Computed values

We ran WC on CaSc₂SnO₆ (R3, #146) and found that its computed smallest valence-to-conduction band gap at the same k-point is 3.742 eV.

When Ba4SSe3 (R-3m) is calculated with DFT (PBEsol), the directionally averaged long-wavelength refractive index is 2.319 and the refractive index difference ne − no is -0.002.

We ran BEEF-vdW on TiGe (Cmcm, #63) and found that its volume per atom is 16.3 Å^3/atom.

When hexagonal molybdenum phosphide (+1.5% shear, axes [112̄0] and [11̄00]) is calculated with hybrid DFT (HSE06), the electronic DOS in a window of about ±0.2 eV centered on the Fermi energy is 0.290 states/eV per atom, the mean Fermi velocity ⟨vF⟩ is 7.829 10⁵ m/s, the strain energy Es is 1.305 meV per atom and the shear stress σs is 1.990 GPa.

We ran revPBE0 on CdHg3Te4 (Amm2) and found that its volume per atom is 35.9 Å^3/atom.

We ran DFT (LDA) on Pb₅ZnSe₆ (C2/m, #12) and found that its volume per atom is 25.5 Å^3/atom.

We ran hybrid DFT (HSE06) on Mo2Cr3Fe (R-3m) (-3% uniaxial strain along [11-20]) and found that its wavenumber of the lowest-lying optical phonon at the Brillouin zone centre (negative if imaginary) is 94.47 cm⁻¹.

When AgAu2TlTiS4 (P-42m) is calculated with DFT (r2SCAN), the orientationally averaged effective hole mass (harmonic average) is 0.498 m_e and the highest phonon frequency at q = 0 for the cell used in the calculation is 392.4 cm⁻¹.